Y2FeO5 (Pnma), calculated at 300 K
functional: r2SCAN+U
cubic force at classical thermal amplitudes (% of harmonic): 16
percent 4-phonon contribution to τ⁻¹ of heat-carrying phonons: 3
percentage of κ_lat carried by phonon coherences: 8

CuAu2PS4 (P1), calculated at 300 K
functional: r2SCAN
cubic force at classical thermal amplitudes (% of harmonic): 20
percent 4-phonon contribution to τ⁻¹ of heat-carrying phonons: 23
percentage of κ_lat carried by phonon coherences: 17

ordered inverse spinel magnesium gallate (P4_122), calculated at 600 K
functional: r2SCAN
cubic force at classical thermal amplitudes (% of harmonic): 21
percent 4-phonon contribution to τ⁻¹ of heat-carrying phonons: 5
percentage of κ_lat carried by phonon coherences: 7

SnGeO4 (I4_1md), calculated at 300 K
functional: r2SCAN
cubic force at classical thermal amplitudes (% of harmonic): 12
percent 4-phonon contribution to τ⁻¹ of heat-carrying phonons: 5
percentage of κ_lat carried by phonon coherences: 3

α-strontium metatantalate, calculated at 300 K
functional: r2SCAN
cubic force at classical thermal amplitudes (% of harmonic): 14
percent 4-phonon contribution to τ⁻¹ of heat-carrying phonons: 5
percentage of κ_lat carried by phonon coherences: 11

Tl2Nb3Br9 (C2/m), calculated at 300 K
functional: r2SCAN+rVV10
cubic force at classical thermal amplitudes (% of harmonic): 17
percent 4-phonon contribution to τ⁻¹ of heat-carrying phonons: 13
percentage of κ_lat carried by phonon coherences: 24

SnI2O6F2 (P21), at 300 K
functional: r2SCAN+rVV10
cubic force at classical thermal amplitudes (% of harmonic): 15
percent 4-phonon contribution to τ⁻¹ of heat-carrying phonons: 6
percentage of κ_lat carried by phonon coherences: 9

SiAsSe (Pnna), calculated at 300 K
functional: r2SCAN+rVV10
cubic force at classical thermal amplitudes (% of harmonic): 15
percent 4-phonon contribution to τ⁻¹ of heat-carrying phonons: 9
percentage of κ_lat carried by phonon coherences: 2